MgHf2Co2Ir2Al (space group P-4m2); DFT-r2SCAN; DOS at the Fermi level: 0.27 per eV per atom
MnSb₂O₆Se (space group C2/c); r2SCAN+U; magnitude of C_Q(Sb): 445 MHz; highest ν_NQR(Sb): 132 MHz; EFG tensor eigenvalue V_zz for Se: -38.2 ×10²¹ V/m²; Se-site field-gradient asymmetry parameter: 0.66
VNa₅Cl₈ (space group Cmmm); r2SCAN+U+rVV10; paramagnetic Curie–Weiss temperature: -1.0 K
Sn₂Pd₉Mg (space group P4/mmm); DFT-r2SCAN; Drude plasma frequency: 3.63 eV; v_F,rms: 3.54 ×10⁵ m/s; ρλ: 15.3 ×10⁻¹⁶ Ω m²; lowest Drude plasma frequency: 3.39 eV; largest principal value of ω_p: 3.74 eV; product of resistivity and electron mean free path along the most favourable axis: 15.3 ×10⁻¹⁶ Ω m²
Ga₄PdSr (space group Pmma); DFT-r2SCAN; spectral extent of optical hyperbolicity: 0.00 eV; absorptive part ε_2 of the interband dielectric function averaged from 800 to 2500 nm: 36
ZnMgTe₂ (space group Pmn2₁); r2SCAN+rVV10 shifted to the HSE06 gap; n (E ∥ a, λ = 589 nm): 2.71; refractive index n_b at 589 nm: 2.67; refractive index at 589 nm for light polarized along c: 2.68
MoWCrO₆ (space group P3̄1c); r2SCAN+U; E_form: -2.2 eV atom⁻¹
Nb2Se3S (space group P-6m2); r2SCAN+rVV10; volume scaling exponent of the magnetic moment: 0.93; B: 36.6 GPa
ZnFe₃C (space group R3̄m); DFT-r2SCAN; E_form: 0.1 eV atom⁻¹
Y3Mg3CuZn2 (space group P-62m); DFT-r2SCAN; E_form: -0.3 eV atom⁻¹
CoPt3 (space group Pm-3m); DFT-r2SCAN; interband contribution to ε_2 at 0.5 eV: 43; interband contribution to ε_2 at 0.75 eV: 63; interband contribution to ε_2 at 1 eV: 55; interband contribution to ε_2 at 1.25 eV: 42; interband contribution to ε_2 at 1.5 eV: 33; interband contribution to ε_2 at 2 eV: 31
CrCaO₃ (space group P1̄); r2SCAN+U; calculated direct band gap: 0.51 eV
CsCO₂N₆ (space group P2₁/c); DFT-r2SCAN; mean net atomic charge of Cs from Bader analysis: 0.92 e; mean net atomic charge of C from Bader analysis: 1.08 e; mean net atomic charge of O from Bader analysis: -0.58 e; mean net atomic charge of N from Bader analysis: -0.14 e
Mg₃N₂ (trimagnesium dinitride) (space group P6₃/mmc); DFT-r2SCAN; electron effective mass m*: 0.21 m0
Sc5Ru4Ir (space group P4/mmm), 193Ir Mössbauer spectrum; DFT-r2SCAN; iridium isomer shift referenced to metallic iridium: 1.13 mm/s
Cu₂SbTe₂ (space group P6₃/mmc); r2SCAN+rVV10; reflectance dip wavelength: 570 nm; dip reflectivity R_dip: 64 %